First-principles data

formula & symmetry & system & functional & surface energy σ [J/m2] \\
\hline
F$_{6}$Li$_{2}$Zr (11$\bar{2}$0) surface & P$\bar{3}$1m, #162 & thickness t = 7.5 Å & r2SCAN meta-GGA & 1.0 \\